Computed values

With r2SCAN meta-GGA, we obtain for the (110) surface of InSn (space group P4/mmm) (4.7 Å film) a D(E) averaged from about 0.2 eV below to about 0.2 eV above E_F of 0.646 states/eV per atom.
With DFT (PBE), we obtain for the (001) surface of MnP-type IrSi (space group Pnma) (12.5 Å film) a D(E) averaged from about 0.2 eV below to about 0.2 eV above E_F of 0.463 states/eV per atom.